{"formula": "Mg₂Cd₄SeSTe₄", "sg": "#8", "xc": "hybrid DFT (HSE06)", "computed bandgap [eV]": 1.6}